Calculated properties

Compound, Symmetry, Case, Theory, Remark, Result
H-covered GaP(001)-2×2, -, "neutral S atom on P's site, 1 H atom per dimer, A_cell = 1.18 nm²", HSE06-D3(BJ)//r²SCAN+rVV10, r2SCAN+rVV10 missed its lab check; includes a rearrangement of the surface; its electronic state is in doubt, segregation energy from the ninth atomic layer to the top atomic layer (a covered site) (negative if favourable) -0.73 eV; segregation energy from the ninth atomic layer to the top atomic layer (a threefold site next to one anion) (negative if favourable) -1.03 eV; subsurface segregation energy from the ninth to the third atomic plane (negative if favourable) -0.30 eV; segregation energy E(atomic layer 5) − E(atomic layer 9) -0.04 eV
Bi_W in a-W2C, -, averaged over the different sites, r2SCAN meta-GGA, a learned potential made the glass, QTAIM charge of Bi 0.22 e; volume of the Bader basin of Bi 19.4 Å³; Bi magmom 0 μB; nearest-neighbor distance of Bi 2.54 angstrom
regular-density glassy SiO2 (structure created by bond switching), -, one NO molecule, rev-vdW-DF2 on r²SCAN+rVV10 geometries, not checked against measurements; the glass is a bond-switching model; the search can miss sites where the gas takes an electron or reacts, "median over 5 cells of the minimum solution energy (relative to the free gas, negative if bound) -0.30 eV"
single Mo adatom on Al(111) with In in a quarter of its top layer, -, -, r²SCAN+rVV10, "this method missed its lab check on metal adatoms; the adatom is metastable, as it's lower once it enters or rearranges the surface; functionals disagree on its spin; the added element's arrangement is assumed", "Ead, free-atom reference (negative for exothermic adsorption) -3.509 eV"
4H-SiC, -, "titanium-silicon pair (TiSi–SiC), 4H polytype, charge +3, spin 1/2, on the quasi-cubic site of C and the quasi-cubic site of Si, about Cs symmetry, nucleus: Si with 4 C at 1.81 to 1.93 Å, 1 Ti at 2.29 Å and 3 Si at 2.41 to 2.45 Å, part of the defect, 2.29 Å from the atom with the most spin", HSE06 hybrid DFT, the ground state is unsure; the isotropic part lacks core polarization, isotropic hyperfine constant a(²⁹Si) 4.45 MHz; ²⁹Si anisotropic HFCC A_aniso (A∥ = A_iso + 2A_aniso) -0.79 MHz
a bilayer of GaSe-type GaInS2 (S-In-Ga-S from the bottom) on ZrS2 in AbC AbbA stacking, -, "sites lettered from the bottom, anions in capitals, strained to a common lattice", rev-vdW-DF2 with spin-orbit coupling, not checked against measurements, "valence-band maximum (VBM) energy referenced to the upper vacuum level, at a fraction 0.24 of the path from Γ to K -6.190 eV; proportion of the valence-band-edge state localised in layer 1 from the bottom 35 %; proportion of the valence-band-edge state localised in layer 2 from the bottom 65 %; conduction band edge at M with respect to the vacuum level above the slab -5.084 eV; CBM weight on layer 1 from the bottom 99 %; CBM weight on layer 2 from the bottom 1 %"
a-In–Ga–Zn–O with cation ratio In:Ga:Zn = 1:1:2, -, "Zn atom (bonded to 4 O; 3.18 Å from the defect) at an O vacancy (charge +2; the missing O was bonded to 2 In and 2 Zn; nearest metals Zn at 2.3 Å, In at 2.3 Å, In at 2.4 Å, Zn at 2.9 Å and Zn at 3.2 Å)", LAK on r²SCAN geometries, such values missed their lab check; a learned potential made the glass; includes a lasting rearrangement of the glass, ⁶⁷Zn quadrupolar coupling constant C_Q 26.2 MHz
"dimerized Si(100) (2×1) with a monolayer of Cl, one on each dimer atom", -, "surface Cl atom (bonded to Al of the adsorbate; 2.5 Å above the adsorbate-free surface's top heavy atom) beside reacted AlMeCl2 (split into AlCl3 (with Cl from the slab, with no bond to the surface) and CH3 (on Si)), adsorbed at a surface density of 0.85 × 10¹⁴ per cm²", HSE06 ΔSCF on r²SCAN+rVV10 geometries, "its lab check passed, but had no case like this; other products may be lower", "Cl 2p3/2 binding energy (referenced to the vacuum level of the adsorbate-free surface, calibrated to one measured line) 204.86 eV"
CH3CH2I adsorbate on Ir(111) with a preadsorbed Me-amd density of 2.5 nm⁻², -, "1.61 nm² cell, Me-amd: N,N'-dimethylacetamidinate", RPBE//rev-vdW-DF2, the same calculation in rev-vdW-DF2 missed its lab check on clean surfaces; the clean surface's cell may differ in width, ΔE_ads relative to the clean surface (positive = weaker adsorption) 0.61 eV
a-In–Ga–Zn–O with cation ratio In:Ga:Zn = 3:2:1, -, "O atom (bonded to 2 Ga and 1 Zn; 3.88 Å from the defect) at an O vacancy with one H 2.9 Å away (charge -1; as H on metal; the missing O was bonded to 1 In, 1 Ga and 2 Zn; the metals nearest to the vacant site are Ga at 1.7 Å, In at 1.9 Å, Zn at 2.2 Å, Zn at 2.3 Å and In at 3.6 Å)", r2SCAN meta-GGA, "such values missed their lab check; a learned potential made the glass; it may ionize in a larger cell; metals trap two of the electrons, and in HSE06 such forms are almost never as stable as charge +1", ¹⁷O C_Q 5.10 MHz; ηQ 0.56
reaction MoH2(EtCp)2* → MoH2(cyclo[C(CH2CH2)CHCHCHCH])(EtCp)* + H* on Mo(110) precovered with 9.1 CO per nm², -, in-plane cell area 1.75 nm², harmonic transition-state theory on r²SCAN+rVV10//rev-vdW-DF2, "the same calculation in rev-vdW-DF2 missed its lab check on clean surfaces' barriers; an adsorbate's ring lies on the surface, and has nearly left its metal; an adsorbed state may be short-lived; the barrier may be far too high, as the path may not begin at the reactant's lowest pose; may be too fast, as any rise to the separated fragments isn't counted", log10 of the forward rate constant in s⁻¹ at 200 °C -15.3; log10 of the forward rate constant in s⁻¹ at 300 °C -10.5; log10 of the forward rate constant in s⁻¹ at 400 °C -7.1
monoclinic ZrO2, P2_1/c, "vacancy-niobium pair (VZr–NbZr), defect charge of -3", r2SCAN meta-GGA, such values missed their lab check, "defect-induced change in the 1s binding energy of one oxygen atom 1.3 Å from the center of the defect (initial-state model, relative to the perfect crystal) -0.36 eV; defect-induced change in the 1s binding energy of one oxygen atom 1.4 Å from the center of the defect (initial-state model, relative to the perfect crystal) -0.11 eV; defect-induced change in the 1s binding energy of one oxygen atom 2.5 Å from the center of the defect (initial-state model, relative to the perfect crystal) 0.00 eV; defect-induced change in the 1s binding energy of one oxygen atom 2.6 Å from the center of the defect (initial-state model, relative to the perfect crystal) -1.22 eV; initial-state O 1s ΔBE referenced to the defect-free host (1 atom, distance to defect center 2.8 Å, algebraic minimum over 2 nonequivalent sites at that distance) -0.92 eV; O 1s BE shift vs. defect-free bulk in the initial-state approximation (single atom 2.8 Å from the defect centre, higher-valued of 2 environments at this distance) -0.45 eV"
Co(CO)3(NO) adsorbed on Al/Co-terminated CoAl(110) precovered with 4.4 CH3 per nm², -, 0.91 nm² cell, RPBE//rev-vdW-DF2, "the same calculation in rev-vdW-DF2 missed its lab check on clean surfaces; the layer rearranges into a higher form than its reference, and a lower one may exist; an adsorbed state may be short-lived", ΔE_ads relative to the clean surface (positive = weaker adsorption) 0.67 eV
amorphous In-Zn oxide (In:Zn = 2:1), -, "O atom (bonded to 3 In and 1 Zn; 3.99 Å from the defect) at an O vacancy holding one H (charge +1; as H on metal; the missing O was bonded to 3 In and 1 Zn; nearest metals In at 1.9 Å, In at 2.3 Å, In at 2.3 Å, Zn at 2.7 Å and In at 3.3 Å)", HSE06 on r²SCAN geometries, such values missed their lab check; a learned potential made the glass, ¹⁷O C_Q 2.85 MHz
a-In–Ga–Zn–O with cation ratio In:Ga:Zn = 10:1:1, -, "O atom (bonded to 3 In at 2.06 to 2.14 Å), pristine, quenched model 7", LAK on r²SCAN geometries, such values missed their lab check; a learned potential made the glass, ¹⁷O C_Q -3.48 MHz
"Sc,Cl-codoped polar orthorhombic ZrO2 (Pca2₁) with Sc on 3.12% of cation sites and Cl on 1.56% of anion sites", -, "zero pressure, single Zr31ScO63Cl SQS realization, uniform (no nucleation or domain walls) switching through the tetragonal phase", DFT-LDA, not checked against measurements, "energy barrier for polarization reversal 49.2 meV per formula unit; energy of the polarization-reversed state with respect to the starting state, for a fixed dopant arrangement 9.2 meV per formula unit; spontaneous polarization Ps (half the switched charge along c) 55.7 μC/cm2"
inward H diffusion step at the RuAl(110) surface terminated by Al and Ru, -, "1.3 × 10¹⁴ H atoms/cm², migration from the most favorable site no deeper than 2.15 Å to the most favorable one 2.15–4.3 Å deep", rev-vdW-DF2, not checked against measurements, "Ea (overall, without ZPE) 0.26 eV; change in the energy barrier on including zero-point energy -0.02 eV; frequency factor at 300 °C 9.8e+12 s⁻¹"
gaseous GaBr3(thf), -, name: tribromo(tetrahydrofuran)gallium, G0W0@ωB97X-D3(BJ)//ωB97X-D3(BJ), not checked against measurements, "binding energy of occupied level 14, counted from the highest, with levels of like energy grouped 16.4 eV; binding energy of occupied level 15, counted from the highest, with levels of like energy grouped 18.3 eV; binding energy of occupied level 16, counted from the highest, with levels of like energy grouped 18.6 eV; binding energy of occupied level 17, counted from the highest, with levels of like energy grouped 21.0 eV; binding energy of occupied level 18, counted from the highest, with levels of like energy grouped 21.1 eV; binding energy of occupied level 19, counted from the highest, with levels of like energy grouped 23.3 eV"
ZnO, -, "rhodium-for-zinc substitution (RhZn), charge 0, spin 3/2, about C3v symmetry, nucleus: Zn with 4 O at 1.96 to 1.98 Å, 3.27 Å from the atom with the most spin, mean of 6 alike", HSE06 hybrid DFT, -, zinc-67 nuclear quadrupole coupling constant (NQCC) -2.85 MHz; quadrupolar asymmetry parameter ηQ 0.10; atomic spin population (Voronoi partitioning) 0.005 electrons; local s-channel spin population (PAW-sphere projection) -0.001 electrons; d-orbital spin population in the atom's PAW sphere 0.003 electrons
interstitial H near the interface of SiO2 on 4H-SiC(1-100), -, "1.8 Å into the 4H-SiC from interface 2, bonded to 1 Si at charge +1, bonded to 1 Si at charge -1", HSE06 hybrid DFT, one site in one model; includes a wider rearrangement of the stack; involves a charge that breaks a bond of the interface's own; the defect moves or rebonds away from this site; this method missed its lab check, U_eff = E(q+1) + E(q−1) − 2E(q) at q = 0 1.12 eV
perovskite CaTiO3 with 1 Bi and 1 Na both substituting for Ca per 8 formula units, -, "unstressed, most stable arrangement identified, Pm space group, pseudo-cubic notation with a ≤ b ≤ c", r²SCAN+rVV10, not checked against measurements; the perovskite cell's tilts and polarity may come from its cation order; includes local shifts around the defects, mean polar off-centring of titanium along the a axis 0.000 angstrom; mean Ti polar displacement along the b axis 0.024 angstrom; average polar shift of Ti in the c direction 0.061 angstrom
SiH(NMe2)3 adsorbed on bare monoclinic HfO2(001), -, associative (non-dissociative) adsorption at 0.95 nm⁻², r²SCAN+rVV10, "the surface is metastable, as it has a lower form; at best metastable, as a reacted form is lower in r2SCAN+rVV10; a bond of the surface opens", shortest N(adsorbate)-Hf(surface) bond length 2.19 angstrom; shortest Si(adsorbate)-O(surface) bond length 1.71 angstrom; largest adsorption-induced change in Si-N bond length 0.293 angstrom; largest adsorption-induced change in C-N bond length 0.034 angstrom; largest adsorption-induced change in C-H bond length -0.010 angstrom
bare Rh(111), -, "ordered monolayer of the amine C4H11N (R-NH2 → RNH2*, R = butyl), 4.02 molecules per nm², 1 per cell", rev-vdW-DF2, -, number of gauche defects in the tails 0 per cell; mean number of adsorbate–substrate bonds 1 per molecule; N(molecule)–Rh(surface) bond length 2.15 angstrom
amorphous indium-zinc oxide (5:1 In:Zn), -, "In atom (bonded to 5 O; 3.09 Å from the defect) at interstitial H (charge +1; as a hydroxyl; nearest metals Zn at 2.5 Å, Zn at 2.5 Å, In at 2.7 Å, In at 2.7 Å and In at 2.8 Å)", r2SCAN meta-GGA, "such values missed their lab check, which had only other elements; a learned potential made the glass", ¹¹⁵In quadrupolar coupling constant C_Q -246 MHz; ηQ 0.60
solid Ga2(C5H4N)2(Me)4 (C5H4N has SMILES [c-]1ccccn1), -, "type: molecular crystal, space group: C2/c, Z (primitive): 4, model: ordered (actual crystal disordered)", r²SCAN-D4//rev-vdW-DF2, "the same calculation in rev-vdW-DF2 missed its lab check on differences between like compounds; melting and decomposition are ignored; this method overstates metal-organics' vapor pressures, on average over tenfold", log10 vapour pressure (Pa) at 25 °C -3.3; log10 vapour pressure (Pa) at 100 °C 0.7; log10 vapour pressure (Pa) at 150 °C 2.6; log10 vapour pressure (Pa) at 200 °C 4.0; T_sub(P_vap = 1 Torr) 410 K
Ru(C6H6)(tmm) adsorbed on Ru(0001) precovered with 10.1 H per nm², -, "1.59 nm² cell, tmm: trimethylenemethane", rev-vdW-DF2, this method missed its lab check on clean surfaces; the search may have missed a lower arrangement of the layer, E_ads (negative if bound) -1.49 eV; ΔE_ads relative to the clean surface (positive = weaker adsorption) 0.25 eV
Al0.25Ga0.75As coherently grown on (001)-oriented GaAs, -, As atom (bonded to 1 Al at 2.43 Å and 3 Ga at 2.45 to 2.48 Å; 4.1 Å from the defect's centre; 4.9 Å into the Al0.25Ga0.75As from the interface) at Ga on As's site (charge -1; spin moment 1 μB; 4.9 Å into the Al0.25Ga0.75As from the interface) in a stack, r²SCAN ΔSCF on HSE06 geometries, atoms' shifts narrowly missed their lab check; one small model of the interface; the alloy is an ordered stand-in; the mean of any spin-split line; not converged with the cell's size; includes this model's interface dipole, As 3d BE shift (reference: mean line position inside defect-free GaAs) -0.41 eV
amorphous gallium-zinc oxide (5:1 Ga:Zn), -, "O atom (bonded to 3 Ga; 3.74 Å from the defect) at an O vacancy with two H 2.7 and 4.2 Å away (charge +2; as one H on metal and a hydroxyl; the missing O was bonded to 3 Ga; the metals nearest to the vacant site are Ga at 2.0 Å, Ga at 2.1 Å, Ga at 2.4 Å, Ga at 2.8 Å and Ga at 3.4 Å)", r2SCAN meta-GGA, "not checked against measurements; a learned potential made the glass; without the cell's charged background, about 0.2 eV higher per unit of positive charge; with the core hole its sign may differ", initial-state O 1s core-level shift (CLS) from the mean O binding energy in the defect-free film 1.25 eV; initial-state oxygen 1s core-electron binding energy minus that of the same atom without the defect 0.37 eV
TiN, Fm-3m, "vacancy-mediated migration of hafnium, occupying the Ti lattice site, associated with a missing Ti atom", PBEsol on r²SCAN geometries, the same calculation in r2SCAN missed its lab check, activation energy of diffusion at a fixed vacancy concentration 4.63 eV
a-In–Ga–Zn–O with cation ratio In:Ga:Zn = 2:3:1, -, "In atom (bonded to 4 O and 1 H; to 4 O without the defect; 2.02 Å from the defect) at interstitial H (charge -1; as H on metal; nearest metals In at 2.0 Å, In at 2.0 Å, Ga at 2.6 Å, Zn at 3.2 Å and In at 3.3 Å)", r2SCAN meta-GGA, "not checked against measurements; a learned potential made the glass; usually not the lowest form at this charge; without the cell's charged background, about 0.2 eV higher per unit of positive charge; with the core hole its sign may differ", initial-state In 1s core-level shift (CLS) from the mean In binding energy in the defect-free film -0.08 eV; initial-state indium 1s core-electron binding energy minus that of the same atom without the defect -0.05 eV
beta-Si3N4, P63/m, "interstitial Zn, charge +2", r²SCAN + T-matrix, "not checked against measurements; the defect's scattering is probably a little low; a charged defect's resonance can depend on the cell's size; this method makes the pure crystal's conductivity far too high; rough, as an atom is too loosely held to be harmonic", "frequency of the lowest phonon-scattering resonance, sharp or broad, determined from scattering phase shifts 1.2 THz"
a single Ru adatom at an A step (with a square microfacet) of Au(111), -, -, r²SCAN+rVV10, "the adatom is metastable, as it's lower once it enters or rearranges the surface", nearest-neighbour distance to Au at the foot of the step 2.64 angstrom; q_Bader at the step foot 0.46 e; Hirshfeld local magnetic moment magnitude at the bottom of the step 2.48 μB